PBEsol+D3(BJ) predicts that the (100) surface of Ag2SbS3 (Imm2) (9.2 Å film) has an electron affinity of 4.59 eV.
DFT-r2SCAN predicts that the (100) surface plane of Cd5Se2Te3 (Imm2, orthorhombic) (4.5 Å film) has an electron affinity of 3.42 eV.